## Pb3Hg2S5 (R3m)
HSE results
theoretical smallest direct gap: 1.268 eV